[DFT-r2SCAN] orthorhombic LiPtSb (lithium platinum antimonide) [Pnma, No. 62]: formation energy per atom = -0.63 eV atom⁻¹
[DFT-PBEsol] Pd2PtH2 [C2221]: formation energy per atom = -0.10 eV atom⁻¹
[r2SCAN+rVV10] CsCdSb [P213]: formation energy per atom = -0.46 eV atom⁻¹
[DFT-r2SCAN] trigonal KLa₄Ti₃NbO₁₅ [P3̄, No. 147]: formation energy per atom = -3.45 eV atom⁻¹
[DFT-r2SCAN] hexagonal Ba₂Au₂GaP (barium gold gallium phosphide) [P6̄m2, No. 187]: formation energy per atom = -0.84 eV atom⁻¹
[r2SCAN+U] eskolaite (Cr₂O₃): formation energy per atom = -2.38 eV atom⁻¹ [expt.: formation enthalpy = -1140 kJ/mol]
[optB86b-vdW] rhombohedral SrMg₄Sb₂Te₂ [R3̄m, No. 166]: formation energy per atom = -0.80 eV atom⁻¹
[DFT-PBE] orthorhombic ScMgGe (scandium magnesium germanide) [Pnma, No. 62]: formation energy per atom = -0.55 eV atom⁻¹